DFT-PBEsol gives antiperovskite Ca₃NSb (+0.8% uniaxial strain along [001]) a Poisson's ratio (Hill) of 0.165, a longitudinal sound velocity vl (polycrystalline) of 5.867 km/s, a polycrystalline shear wave velocity of 3.716 km/s and a θD from elastic constants of 432.5 K.
GFN1-xTB (tight binding) predicts that B₄P₃N (P4̄3m) (remark: doubtful) has a CBM effective mass of 0.93 m_0.
DFT-PBE predicts that B1 sodium hydride has a bulk modulus K of 23 GPa. When it is measured, the bulk modulus is 19 GPa (NaCl).
PBEsol+D3(BJ) gives indium monophosphide (at 6 GPa) a calculated smallest valence-to-conduction band gap at the same k-point of 1.193 eV. In the lab, InP (F-43m) at ambient pressure shows a band gap of 1.3 eV (300 K).
DFT-PBEsol gives LiIrGa₂ (Fm3̄m) (at 3 GPa) a c44 of 94.74 GPa and a Poisson's ratio (Hill) of 0.366.
PET-OMAD-S (machine-learned potential) gives ferroselite (iron diselenide) a G_VRH of 90.51 GPa, a modulus of elasticity (Hill average) of 219.3 GPa, a maximum zone-centre phonon frequency ω_max of the modelled cell of 303.5 1/cm, a Poisson's ratio (Hill) of 0.212, a longitudinal sound velocity vl (polycrystalline) of 5.763 km/s and a polycrystalline shear wave velocity of 3.486 km/s.
DFT-PBE predicts that B3 aluminum monophosphide (+1% uniaxial strain along [001]) has a CBM effective mass of 0.33 m_0.
DFT-PBE gives IrCu (P4/mmm) a c13 of 196.1 GPa, a c33 of 236.2 GPa, a c44 of 100.3 GPa, a direction-averaged ωp of 7.284 eV, a ħω_p,ab of 7.886 eV and a Drude plasma energy ħω_p along the c axis of 5.896 eV.